Formula & Space group & Case & Method & Result \\
\hline
Ge & Fd$\bar{3}$m, cubic & intrinsic stacking fault (ISF) on (111), p-type, carrier concentration 10×10²⁰ cm⁻³ & r²SCAN & expansion normal to the fault plane 0.042 Å \\
ZnTe & F$\bar{4}$3m, cubic & 3-layer microtwin on (111), both interfaces combined & r²SCAN & expansion normal to the fault plane 0.035 Å; fault-induced potential step ΔV (electron potential energy), crossing towards the cation face -0.018 eV \\
InN & P6$_3$mc, hexagonal & IDB* configuration of the (11$\bar{2}$0) inversion domain boundary & r²SCAN & expansion normal to the fault plane 0.071 Å \\
SiC & P6$_3$mc, hexagonal & (0001) triple Shockley stacking fault with Zhdanov notation (5,3), polytype 4H (Ramsdell), Zhdanov stacking sequence running towards the Si face & r²SCAN & expansion normal to the fault plane -0.015 Å; fault-induced potential step ΔV (electron potential energy), crossing towards the cation face -0.258 eV \\